Computed values

an O vacancy with added 2 H near the interface of amorphous SiO2 on amorphous InGaZnO4, 5.6 Å into the amorphous SiO2 from interface 1 by HSE06 hybrid DFT (remark: one site in one model; includes a wider rearrangement of the stack; an unsure charge correction; the passivant doesn't stay bonded at the defect; not checked against measurements) → dissociation energy into 2 separate interstitial H atoms 4.1 Å into amorphous SiO$_2$ (positive if bound), Fermi level at the valence band maximum of amorphous InGaZnO$_4$ 0.21 eV, dissociation energy into 2 separate interstitial H atoms 4.1 Å into amorphous SiO$_2$ (positive if bound), Fermi level at midgap in amorphous InGaZnO$_4$ 0.21 eV, E$_B$ (bound if positive) relative to 2 separate interstitial H atoms at 4.1 Å in a-SiO$_2$, for E$_F$ = E$_{CBM}$(a-InGaZnO$_4$) 0.21 eV